DFT results

GeSiN2O (space group #25), P_{N} center (next to 1 Ge and 2 Si), 1/16 substitution; HSE06 hybrid DFT; computed largest energy gap near the Fermi level: 4.577 eV; computed gap between the highest occupied and lowest unoccupied levels: 4.577 eV
InGa4AlP6 (space group #5), Hg_{Ga} center (site 1 of 4), 1/12 substitution; r2SCAN+D3(BJ); computed largest energy gap near the Fermi level: 1.550 eV; computed gap between the highest occupied and lowest unoccupied levels: 0.000 eV